Calculated properties

Q: What does PBEsol give for intermetallic ScPd2Al3 (space group P6/mmm, hexagonal)?
A: The incompressibility is 127 GPa.

Q: What does PBEsol give for ordered TaW0.5Mo0.5C (space group Pm, monoclinic)?
A: The incompressibility is 289 GPa.

Q: What does PET-OMAD-S (machine-learned potential) give for Ge5SnS4Se2 (space group P-3m1, trigonal)?
A: The incompressibility is 65 GPa.

Task: estimate the PET-OMat-S (machine-learned potential) result for intermetallic Sc3IrGa5 (space group P-62m, hexagonal).
Answer: incompressibility 97 GPa